Task: estimate the PBE result for SrRhSi (space group P4/nmm, tetragonal).
Answer: volume per atom 24.6 Å3/atom

Q: What does r2SCAN give for EuMgF₄ (space group Cmcm, orthorhombic)?
A: The calculated Eg is 1.04 eV.

Q: What does r2SCAN+rVV10 give for BeNiS₂ (space group P4̄m2, tetragonal)?
A: The E_f is -0.81 eV per atom.

Task: estimate the a study of an altermagnet's splitting in HSE06 (with r2SCAN+rVV10's k-mesh correction) result for V2PO4N (space group Cc).
Answer: average altermagnetic spin splitting (HSE06) 0.045 eV